Simulation summary

With GAM, we obtain for a neutral Ni vacancy (site 1 of 5) in MoNi14Ga [P4/mmm] (32-atom cell) a density of states within about 0.4 eV of the Fermi energy of 1.226 states/eV per atom, an electron spin polarization in an energy window around EF of -55.68 %, a M_tot per cell of 10.49 μ_B and a maximum spin magnetic moment on a single atom of 0.848 μ_B.